AgHf4N2 (Cmcm) by r2SCAN → imaginary dielectric function ε2 (interband only) at 3 eV 11, imaginary dielectric function ε2 (interband only) at 5 eV 7.0
PtRhNi2 (I-4m2) by r2SCAN → imaginary dielectric function ε2 (interband only) at 0.5 eV 109, imaginary dielectric function ε2 (interband only) at 0.75 eV 81, imaginary dielectric function ε2 (interband only) at 1 eV 61, imaginary dielectric function ε2 (interband only) at 1.25 eV 56, imaginary dielectric function ε2 (interband only) at 1.5 eV 43, imaginary dielectric function ε2 (interband only) at 2 eV 29
GaAu6Ge (P-1) by r2SCAN → imaginary dielectric function ε2 (interband only) at 3 eV 7.7, imaginary dielectric function ε2 (interband only) at 5 eV 5.5
Zn4Rh4Ba3 (I-43m) by r2SCAN → imaginary dielectric function ε2 (interband only) at 0.5 eV 20, imaginary dielectric function ε2 (interband only) at 0.75 eV 26, imaginary dielectric function ε2 (interband only) at 1 eV 43, imaginary dielectric function ε2 (interband only) at 1.25 eV 50, imaginary dielectric function ε2 (interband only) at 1.5 eV 37, imaginary dielectric function ε2 (interband only) at 2 eV 17
In5Sr4Ge2 (P2/m) by r2SCAN → imaginary dielectric function ε2 (interband only) at 0.5 eV 38, imaginary dielectric function ε2 (interband only) at 0.75 eV 33, imaginary dielectric function ε2 (interband only) at 1 eV 25, imaginary dielectric function ε2 (interband only) at 1.25 eV 26, imaginary dielectric function ε2 (interband only) at 1.5 eV 20, imaginary dielectric function ε2 (interband only) at 2 eV 15
ZnSc4C2Sb (P-6m2) by r2SCAN → imaginary dielectric function ε2 (interband only) at 0.5 eV 28, imaginary dielectric function ε2 (interband only) at 0.75 eV 48, imaginary dielectric function ε2 (interband only) at 1 eV 31, imaginary dielectric function ε2 (interband only) at 1.25 eV 19, imaginary dielectric function ε2 (interband only) at 1.5 eV 13, imaginary dielectric function ε2 (interband only) at 2 eV 12
FrHgAs (P63/mmc) by r²SCAN+rVV10 → imaginary dielectric function ε2 (interband only) at 0.5 eV 10, imaginary dielectric function ε2 (interband only) at 0.75 eV 7.2, imaginary dielectric function ε2 (interband only) at 1 eV 6.9, imaginary dielectric function ε2 (interband only) at 1.25 eV 6.3, imaginary dielectric function ε2 (interband only) at 1.5 eV 6.5, imaginary dielectric function ε2 (interband only) at 2 eV 6.3
Ag5RhLa6 (Cmmm) by r2SCAN → imaginary dielectric function ε2 (interband only) at 3 eV 9.1, imaginary dielectric function ε2 (interband only) at 5 eV 5.6
Zr2Se3 (C2/m) by r2SCAN → imaginary dielectric function ε2 (interband only) at 0.5 eV 6.3, imaginary dielectric function ε2 (interband only) at 0.75 eV 17, imaginary dielectric function ε2 (interband only) at 1 eV 22, imaginary dielectric function ε2 (interband only) at 1.25 eV 16, imaginary dielectric function ε2 (interband only) at 1.5 eV 8.0, imaginary dielectric function ε2 (interband only) at 2 eV 4.6
TaRhPt (Imm2) by r2SCAN → imaginary dielectric function ε2 (interband only) at 0.5 eV 50, imaginary dielectric function ε2 (interband only) at 0.75 eV 46, imaginary dielectric function ε2 (interband only) at 1 eV 40, imaginary dielectric function ε2 (interband only) at 1.25 eV 29, imaginary dielectric function ε2 (interband only) at 1.5 eV 23, imaginary dielectric function ε2 (interband only) at 2 eV 18
Zr2Zn16Al (R3m) by r2SCAN → imaginary dielectric function ε2 (interband only) at 0.5 eV 47, imaginary dielectric function ε2 (interband only) at 0.75 eV 45, imaginary dielectric function ε2 (interband only) at 1 eV 31, imaginary dielectric function ε2 (interband only) at 1.25 eV 28, imaginary dielectric function ε2 (interband only) at 1.5 eV 29, imaginary dielectric function ε2 (interband only) at 2 eV 29
Ni5ScAs (P4/mmm) by r2SCAN → imaginary dielectric function ε2 (interband only) at 3 eV 15, imaginary dielectric function ε2 (interband only) at 5 eV 7.7
Ti2Nb8Mo (C2/m) by r2SCAN → imaginary dielectric function ε2 (interband only) at 0.5 eV 195, imaginary dielectric function ε2 (interband only) at 0.75 eV 76, imaginary dielectric function ε2 (interband only) at 1 eV 36, imaginary dielectric function ε2 (interband only) at 1.25 eV 24, imaginary dielectric function ε2 (interband only) at 1.5 eV 19, imaginary dielectric function ε2 (interband only) at 2 eV 19
Ga2Rh3La (P6/mmm) by r2SCAN → imaginary dielectric function ε2 (interband only) at 3 eV 11, imaginary dielectric function ε2 (interband only) at 5 eV 7.9
AlPtMn (P63/mmc) by r2SCAN → imaginary dielectric function ε2 (interband only) at 0.5 eV 44, imaginary dielectric function ε2 (interband only) at 0.75 eV 29, imaginary dielectric function ε2 (interband only) at 1 eV 15, imaginary dielectric function ε2 (interband only) at 1.25 eV 15, imaginary dielectric function ε2 (interband only) at 1.5 eV 13, imaginary dielectric function ε2 (interband only) at 2 eV 17
Pt8MgLa3 (R3m) by r2SCAN → imaginary dielectric function ε2 (interband only) at 0.5 eV 72, imaginary dielectric function ε2 (interband only) at 0.75 eV 49, imaginary dielectric function ε2 (interband only) at 1 eV 40, imaginary dielectric function ε2 (interband only) at 1.25 eV 33, imaginary dielectric function ε2 (interband only) at 1.5 eV 28, imaginary dielectric function ε2 (interband only) at 2 eV 20